DFT results

Formula, Space group, Case, Theory, Remark, Result
Co4B6O13, I-43m, "S substituting for O (4-fold site), 1 in 26", PBEsol+U, not the ground state, net μ_spin per cell 24 μ_B; largest atomic spin magnetic moment 2.714 μ_B
cubic YMnCo₄, F4̄3m, "rhenium substituting for manganese (Re_Mn), 1 in 4", MS0, doubtful, net μ_spin per cell 34.11 μ_B
6H-ZnS, "P6_3mc, hexagonal", "substitutional B impurity at the Zn site (site 2 of 3), on 1 of 18 sublattice sites", DFT-PBEsol, doubtful, net μ_spin per cell 0.373 μ_B; largest atomic spin magnetic moment 0.030 μ_B
cubic MnFe₂Al, F4̄3m, "neutral vacant manganese site (Va_Mn), 32-atom cell", DFT-r2SCAN, doubtful: the cell may not be fully relaxed, net μ_spin per cell 15.45 μ_B
orthorhombic La₄Ni₃O₈ (La438), Fmmm, "chlorine substituting for oxygen (Cl_O) (site 1 of 3), 1 in 16", HISS, "doubtful: the cells may be in different spin or electronic states, so their differences needn't come from the stated change", net μ_spin per cell 5 μ_B
HCuTlSeO5, P21/m, "Al substituting for Tl, 1 in 4", rVV10, not the ground state, net μ_spin per cell 2 μ_B; largest atomic spin magnetic moment 0.517 μ_B
triclinic Cu₂ZrSTe₂, P1̄, "neutral zirconium-on-copper antisite (Zr_Cu) (next to 1 Cu, 2 S, 2 Te and 2 Zr), 24-atom cell", DFT-r2SCAN, -, net μ_spin per cell 1 μ_B; largest atomic spin magnetic moment 0.170 μ_B
cubic double perovskite strontium aluminum niobate, -, "lutetium substituting for strontium (Lu_Sr), 1 in 8", DSH, doubtful, net μ_spin per cell 1 μ_B
rhombohedral KLi₂As, R3̄m, "selenium substituting for arsenic (Se_As), 1 in 16", DFT-PBEsol, doubtful, net μ_spin per cell 0.000 μ_B; largest atomic spin magnetic moment 0.000 μ_B
tetragonal Bi₂CuO₄ (copper bismuth oxide), P4/ncc, "silicon substituting for copper (Si_Cu), 1 in 4", TASK, not the ground state, net μ_spin per cell 0.999 μ_B; largest atomic spin magnetic moment 0.467 μ_B
rock-salt GaN, Fm-3m, "Ru substituting for Ga, 1 in 16", TM, -, net μ_spin per cell 1.062 μ_B; largest atomic spin magnetic moment 0.737 μ_B
monoclinic Na₃VBr₆, C2, "neutral vacant bromine site (Va_Br) (site 2 of 3), 30-atom cell", WC, -, net μ_spin per cell 7 μ_B; largest atomic spin magnetic moment 2.341 μ_B
In5GaN6, Cm, "neutral In vacancy (site 3 of 5), 36-atom cell", DFT-r2SCAN, -, net μ_spin per cell 3 μ_B; largest atomic spin magnetic moment 0.707 μ_B
hexagonal Ti₂Cu₃Al, P6₃/mmc, "neutral vacant aluminum site (Va_Al), 36-atom cell", DFT-HSE06, doubtful, net μ_spin per cell 21.24 μ_B
fergusonite lanthanum niobate, -, "ruthenium substituting for niobium (Ru_Nb), 25% Ru", DFT-r2SCAN, -, net μ_spin per cell 1 μ_B; largest atomic spin magnetic moment 0.541 μ_B
KAuCl4, P21/c, "Co substituting for Au (site 1 of 2), 1 in 4", DFT-PBEsol, -, net μ_spin per cell 2 μ_B; largest atomic spin magnetic moment 1.612 μ_B
monoclinic ScAl₂N₃, Cm, "carbon substituting for nitrogen (C_N) (site 2 of 6), 8.33% C", SCAN, -, net μ_spin per cell 1 μ_B; largest atomic spin magnetic moment 0.324 μ_B
tetragonal Hg₇STe₆, I4̄m2, "vanadium substituting for mercury (site 4 of 4), 1 in 14", DFT-r2SCAN, "doubtful: the moment doesn't fit the electron count, so bands are partly filled on this k-mesh", net μ_spin per cell 2.778 μ_B; largest atomic spin magnetic moment 2.491 μ_B
monoclinic Rb₂CaBr₄, C2/m, "selenium substituting for bromine (Se_Br) (next to 2 Ca), 1 in 20", DFT-PBEsol, -, net μ_spin per cell 1 μ_B
triclinic Tl₃TiOF₅, P1, "neutral vacant thallium site (Va_Tl) (site 3 of 3), 30-atom cell", SCAN+rVV10, -, net μ_spin per cell 1 μ_B; largest atomic spin magnetic moment 0.346 μ_B
KNiRhCl6, P312, "neutral Ni interstitial, 27-atom cell", DFT-r2SCAN, -, net μ_spin per cell 6 μ_B; largest atomic spin magnetic moment 1.542 μ_B
triclinic Sr₃Ga₃N₅, P1̄, "neutral vacant strontium site (Va_Sr) (site 3 of 3), 44-atom cell", DFT-PBEsol, "doubtful: the moment doesn't fit the electron count, so bands are partly filled on this k-mesh", net μ_spin per cell 1.335 μ_B; largest atomic spin magnetic moment 0.250 μ_B
tetragonal Ga₄N₃P, I4̄2m, "neutral vacant nitrogen site (Va_N) (site 2 of 2), 32-atom cell", DFT-r2SCAN, "doubtful: the moment doesn't fit the electron count, so bands are partly filled on this k-mesh", net μ_spin per cell 0.851 μ_B; largest atomic spin magnetic moment 0.067 μ_B
monoclinic Ag₂Te₃Mo₃O₁₆, C2, "neutral vacant oxygen site (Va_O) (site 6 of 8), 24-atom cell", LAK, -, net μ_spin per cell 2 μ_B; largest atomic spin magnetic moment 0.870 μ_B
K2RuO2F4, C2/m, "neutral H interstitial, 36-atom cell", AK13, -, net μ_spin per cell 0.999 μ_B; largest atomic spin magnetic moment 0.642 μ_B
argutite (germania), -, "bismuth substituting for germanium (Bi_Ge), 1 in 8", DFT-r2SCAN, doubtful, net μ_spin per cell 0.250 μ_B; largest atomic spin magnetic moment 0.061 μ_B
Ba2WO3F4, Cc, "P substituting for O (site 2 of 3), 1 in 12", r2SCAN+D3(BJ)-ATM, -, net μ_spin per cell 1 μ_B; largest atomic spin magnetic moment 0.439 μ_B
SrBeF4, P21/c, "Ga substituting for Be, 1 in 8", DFT-PBEsol, -, net μ_spin per cell 1 μ_B
PtZnC4N4, P42/mcm, "P substituting for C, 1 in 16", DFT-r2SCAN, -, net μ_spin per cell 1.001 μ_B; largest atomic spin magnetic moment 0.206 μ_B
cubic Sr₃NBi, Pm3̄m, "germanium substituting for nitrogen (Ge_N), 1 in 7", BEEF-vdW, doubtful, net μ_spin per cell 0.183 μ_B; largest atomic spin magnetic moment 0.042 μ_B
trigonal NaSrCuF₆, P312, "neutral vacant fluorine site (Va_F), 27-atom cell", DFT-r2SCAN, -, net μ_spin per cell 5 μ_B; largest atomic spin magnetic moment 1.238 μ_B
NbTe₂ (niobium ditelluride), -, "iron substituting for niobium (Fe_Nb) in a sheet, 1 in 12", DFT-PBEsol, doubtful, net μ_spin per cell 0.001 μ_B; largest atomic spin magnetic moment 0.000 μ_B